DFT results

Formula, Method, Remark, Standard deviation over sites at the top of the valence band of the transition level above valence band (+2/+1) [eV]
self-trapped holes (a peroxide at charge +2) in amorphous InGaZnO4 (cooled at 3 K/ps), HSE06 (relaxed in HSE06), "a learned potential made the glass; not checked against measurements, and a related check on crystals missed", 0.31